When a NiSi2(110)/FE-HfO2(001) (Pca2_1)/NiSi2(110) junction at zero bias (short circuit) (8 cation planes thick, fluorite-type NiSi2 strained to fit the film, abrupt single-domain model, polarization counted from cubic fluorite, polarized from bottom to top, with one O moved from the film's outermost layer into the electrode at the bottom interface, one per 79 Å², neutral cell) is calculated with RPBE on r2SCAN+rVV10 geometries (remark: the same calculation in r2SCAN+rVV10 missed its lab check), the film-to-electrode O transfer energy ΔE is 2.30 eV.
When a polar Pca2_1 ZrO2(001) slab between the Ti faces of two TiN(111) electrodes shorted together (8 cation planes thick, rock-salt TiN strained to fit the film, abrupt single-domain model, polarization counted from cubic fluorite, polarized from bottom to top, with one O moved from the film's outermost layer into the electrode at the bottom interface, one per 80 Å², neutral cell) is calculated with RPBE on r2SCAN+rVV10 geometries (remark: the same calculation in r2SCAN+rVV10 missed its lab check; an electrode reconstructed; the defect may be spread over several sites), the film-to-electrode O transfer energy ΔE is 0.46 eV.
When an MFM capacitor at V = 0 (film: Pca21 ZrO2 (001), both electrodes: Mo (110)) (8 cation planes thick, bcc Mo strained to fit the film, abrupt single-domain model, polarization counted from cubic fluorite, polarized from bottom to top, with one O moved from the film's outermost layer into the electrode at the top interface, one per 80 Å², neutral cell) is calculated with PBEsol with a finer k-mesh on r2SCAN+rVV10 geometries (remark: the same calculation in r2SCAN+rVV10 missed its lab check), the film-to-electrode O transfer energy ΔE is 2.10 eV.
We ran r2SCAN+rVV10 on a shorted capacitor of polar (Pca21) HfO2 (001) between Ru(0001) electrodes (8 cation planes thick, hcp Ru strained to fit the film, abrupt single-domain model, polarization counted from cubic fluorite, polarized from bottom to top, with one O moved from the film's outermost layer into the electrode at the top interface, one per 79 Å², neutral cell) (remark: this method missed its lab check; the electrode is strained by up to 6.4%) and found that its film-to-electrode O transfer energy ΔE is 4.38 eV.
When an MFM capacitor at V = 0 (film: Pca21 HfO2 (001), both electrodes: W (110)) (8 cation planes thick, bcc W strained to fit the film, abrupt single-domain model, polarization counted from cubic fluorite, polarized from bottom to top, with one O moved from the film's outermost layer into the electrode at the top interface, one per 79 Å², neutral cell) is calculated with PBEsol with a finer k-mesh on r2SCAN+rVV10 geometries (remark: the same calculation in r2SCAN+rVV10 missed its lab check), the film-to-electrode O transfer energy ΔE is 3.20 eV.
When an MFM capacitor at V = 0 (film: Pca21 Hf0.5Zr0.5O2 (001), both electrodes: V (110)) (8 cation planes thick, ordered alloy, bcc V strained to fit the film, abrupt single-domain model, polarization counted from cubic fluorite, polarized from bottom to top, with one O moved from the film's outermost layer into the electrode at the top interface, one per 79 Å², neutral cell) is calculated with RPBE on r2SCAN+rVV10 geometries (remark: the same calculation in r2SCAN+rVV10 missed its lab check), the film-to-electrode O transfer energy ΔE is 0.60 eV.
When a slab of Pca2_1 HfO2(001) in contact on both sides with the Si face of short-circuited WSi2(001) electrodes (8 cation planes thick, tetragonal WSi2 strained to fit the film, abrupt single-domain model, polarization counted from cubic fluorite, polarized from bottom to top, with one O moved from the film's outermost layer into the electrode at the bottom interface, one per 52 Å², neutral cell) is calculated with r2SCAN+rVV10 (remark: this method missed its lab check), the film-to-electrode O transfer energy ΔE is 4.00 eV.